Computed values

At the PET-OMAD-S (machine-learned potential) level, trigonal Bi1 Ga2 P1 in P3m1, #156 shows a mean atomic volume of 25.4 Å^3/atom.
At the PET-MAD-S 1.6 (machine-learned potential) level, tetragonal Al1 Nb1 Ti1 W1 in P4mm, #99 shows a wavenumber of the lowest-lying optical phonon at the Brillouin zone centre (negative if imaginary) of 145.8 1/cm.
According to rev-vdW-DF2, rhombohedral Au2 Cu2 Sb1 Sn1 in R3m, #160 has a mean atomic volume of 20.3 Å^3/atom.
According to WC, triclinic Cd1 Mg1 Se2 in P1, #1 has a formation enthalpy of -0.88 eV per atom.
At the evGW0@r2SCAN level, monoclinic S2 Te1 in C2, #5 shows a calculated VBM–CBM gap of 2.28 eV.
According to PBEsol, monoclinic Cu2 Hf1 S3 in C2/m, #12 has a CBM effective mass of 0.78 m_e.
According to SOGGA, rhombohedral Ag1 Ga1 Hg2 in R3m, #160 has a mean density of states in a window of roughly ±0.2 eV centred on E_F of 0.285 states/eV per atom and a mean carrier speed at the Fermi energy of 9.359 10⁵ m/s.
According to PET-OMat-S (machine-learned potential), orthorhombic Eu1 Ge6 Pt2 Sr1 in Amm2, #38 has an incompressibility of 81 GPa.
According to AM05, tetragonal Mg1 Si1 Te4 Tl2 in I-42m, #121 ([100] axis strained by +3%, remaining dimensions unchanged) has a strain energy of 2.492 meV/atom and a σ_uniaxial (tensile > 0) of 0.834 GPa.
At the PBEsol level, monoclinic Ge1 Mo1 O2 in C2/m, #12 (-2% equibiaxial strain in (010)) shows a wavenumber of the lowest-lying optical phonon at the Brillouin zone centre (negative if imaginary) of 68.24 1/cm.
At the rVV10 level, trigonal Al1 F4 Ga3 Se4 in P3m1, #156 shows a CBM effective mass of 0.22 m_e.
At the BLYP level, hR24-WB3 shows a mean atomic volume of 9.5 Å^3/atom.